Computed values

compound; symmetry; theory; mean bond length at the Al site for 4-fold coordination [Å]
ordered Al₀.₃₇₅Ga₀.₆₂₅As₀.₈₇₅Sb₀.₁₂₅; Pm, no. 6; DFT-r2SCAN; 2.502